Simulation summary

low quartz (silicon dioxide), C–C defect pair (C_Si–C_Si), charge +1, spin 1/2, about C1 symmetry, nucleus: O with 1 Si at 1.66 Å, with the most spin / r2SCAN on HSE06 geometries / ¹⁷O quadrupolar coupling constant CQ -15.6 MHz / Voronoi spin population of the atom 0.915 electrons
monoclinic hafnium dioxide, O–O defect pair (O_i–O_i), charge +1, spin 1/2, about C1 symmetry, nucleus: O with 3 Hf at 2.07 to 2.13 Å and 1 O at 2.20 Å, 2.2 Å from the atom with the most spin / r2SCAN on HSE06 geometries / ¹⁷O quadrupolar coupling constant CQ -1.88 MHz / Voronoi spin population of the atom 0.189 electrons